Within r2SCAN+rVV10, Rb12Th6Se19 (space group P1) (no spin) is found to have a calculated band gap of 2.60 eV.

Ba2CeThAs4 (space group Imma) was studied in DFT-HSE06, where its calculated band gap equals 0.73 eV.

Within DFT-HSE06, MnAl2Sb2Te (space group P3m1) is found to have a calculated band gap of 1.28 eV.

Within DFT-HSE06, monoclinic Sn2As5 (space group #12) is found to have a calculated band gap of 0.49 eV.

Experimentally, ZnSe0.5Te0.5 (alloy, F-43m) has a band gap of 2.12 eV. Zn2TeSe (space group R3m) was studied in r2SCAN+rVV10, where its calculated band gap equals 1.03 eV.

tetragonal BeAl2C2 (space group #115) was studied in GW (G0W0@r2SCAN), where its calculated band gap equals 2.29 eV.

Within r2SCAN+rVV10, monoclinic Sr(NH3)2Te (space group #15) is found to have a calculated band gap of 2.52 eV.

orthorhombic Fe2ZnGa4Ge (space group #58) was studied in DFT-HSE06, where its calculated band gap equals 0.75 eV.

orthorhombic K3NaMg2Si2O8 (space group #29) was studied in DFT-HSE06, where its calculated band gap equals 5.94 eV.

Within r2SCAN+rVV10, hexagonal Hf2BeGeTe (space group #187) is found to have a calculated band gap of 0.00 eV.

Within r2SCANh, monoclinic Au2GaAlS4 (space group #10) is found to have a calculated band gap of 1.48 eV.

Within DFT-HSE06, trigonal HgAl2Ge2O6 (space group #162) is found to have a calculated band gap of 2.67 eV.

AlGe2As (space group Pmn21) was studied in r2SCANh, where its calculated band gap equals 1.36 eV.

When NbO2 (I41/a) is measured, the band gap is 0.88 eV. distorted-rutile NbO2 (space group #88) was studied in DFT-HSE06, where its calculated band gap equals 1.50 eV.

tetragonal BeSnP2 (space group #122) was studied in DFT-HSE06, where its calculated band gap equals 1.62 eV.

rhombohedral Ga3GeTe2 (space group #160) was studied in r2SCAN+rVV10, where its calculated band gap equals 0.00 eV.

monoclinic K2SnSi3O9·H2O (space group #14) was studied in DFT-HSE06, where its calculated band gap equals 5.98 eV.

Within DFT-HSE06, KCaVO4 (space group P21/c) is found to have a calculated band gap of 5.73 eV.

Within DFT-HSE06, rhombohedral CdZnTeS (space group #160) is found to have a calculated band gap of 1.47 eV.

RhNbO4 (space group I41md) was studied in DFT-r2SCAN, where its calculated band gap equals 1.21 eV.

cubic Co2Pt3O8 (space group #212) was studied in r2SCAN+U, where its calculated band gap equals 1.35 eV.

orthorhombic Cs4NiPdSbP3 (space group #44) was studied in DD-RSH-CAM with spin-orbit coupling, where its calculated band gap equals 1.50 eV.

Within r2SCAN+rVV10, orthorhombic KHgCl3 (space group #62) is found to have a calculated band gap of 2.78 eV.

Within DFT-HSE06, hexagonal KNaRuOsO6 (space group #186) is found to have a calculated band gap of 1.13 eV.